interstitial N in a stack of monoclinic HfO2(001) between TiN(111) electrodes, 1.4 Å from the electrode's outer plane at interface 1, 6.3×10¹³ per cm² by HSE06 (remark: one site in one model; far spins add noise; not checked against measurements) -> formation energy with EF at the electrode Fermi level, relative to N₂ molecules -3.01 eV